DFT results

Within DFT (PBEsol), In2Te5 in I4/m, no. 87 (uniaxial ε_[001] = +2.25%, ε⊥ = 0) (remark: doubtful) is found to have a mean clamped-ion dielectric constant of 15.73 and a direction-averaged n(0) of 3.967.